Compound, Case, Theory, Remark, Areal density of Hf(film)–Si(electrode) contacts [per nm²], "Minimum d(Hf–Si) across the interface (film Hf, electrode Si) [angstrom]", Interatomic distance averaged over Hf(film)···Si(electrode) contacts [angstrom], Areal density of Zr(film)–Si(electrode) contacts [per nm²], "Minimum d(Zr–Si) across the interface (film Zr, electrode Si) [angstrom]", Interatomic distance averaged over Zr(film)···Si(electrode) contacts [angstrom]
short-circuited CoSi2(001)/Hf0.5Zr0.5O2(001)/CoSi2(001) capacitor with a ferroelectric Pca2_1 film and Si-terminated electrodes, "8 cation planes thick, ordered alloy, fluorite-type CoSi2 strained to fit the film, abrupt single-domain model, polarization counted from cubic fluorite, with 1 O removed for each outermost cation at its top interface, polarized away from the top interface, at the interface that the polarization points away from", r²SCAN+rVV10, not checked against measurements; the electrode is strained by up to 5.1%, 15.1, 2.88, 2.94, 15.1, 2.90, 2.94